Simulation summary

Task: estimate the WC result for orthorhombic Cu₂AlTeSe₂ (Cmc2₁, #36) (remark: doubtful: it includes the strain energy of another functional's geometry).
Answer: formation enthalpy -0.26 eV/atom

Task: estimate the PET-MAD-S 1.6 (machine-learned potential) result for rhombohedral Sr₄MgIn₃ (R3̄m, #166).
Answer: formation enthalpy -0.44 eV/atom